DFT results

At the MS-PBEl level, CsNaAg2Te2 [No. 164] shows a me* of 0.08 m0.
At the SCAN+rVV10 level, ZnIn2S2TeSe [P1] shows a me* of 0.16 m0.
At the GGA-PBEsol level, LiAuO2 [No. 12] shows a me* of 0.59 m0.
According to GGA-PBEsol, BaSn2Te3 [No. 164] has a me* of 0.17 m0.
According to TASK, CdBe5S4Te2 [No. 156] has a me* of 0.65 m0.
According to HSE, KLaPo2 [No. 194] has a me* of 0.50 m0.
At the HSE level, Cu2CdZrS2Se2 [No. 42] (remark: doubtful) shows a me* of 0.78 m0.
According to r²SCAN, Mg3CdO4 [No. 12] has a me* of 0.32 m0.